formula & symmetry & system & functional & calculated largest gap near E$_F$ [eV] & calculated energy of the lowest unoccupied state relative to the highest occupied state [eV] \\
\hline
trigonal Li$_3$Ag$_3$Cl$_5$Br & #156 & neutral Li-site vacancy ($\mathrm{V_{Li}}$) (site 1 of 3), 36-atom supercell & DFT-PBEsol & 1.551 & 0.000 \\